formula, space group, system, functional, remark, phonon frequency at 50% cumulative lattice thermal conductivity [THz], phonon mean free path Λ corresponding to a normalized cumulative thermal conductivity of 50% [nm]
wurtzite zinc oxide, P63mc, "Fe interstitial (Fe_i), within the relaxation time approximation at 300 K, 1 × 10^20 defects per cm^3, each with charge +3 and 5 unpaired electrons, no scattering by free carriers", HSE06 (partly with r²SCAN force constants) + T-matrix and Boltzmann transport, the same calculation in r2SCAN missed its lab check on dopants that give free carriers; the defect's scattering is probably a little low; leaves out scattering by the defect's spin or reorientation, 1.5, 88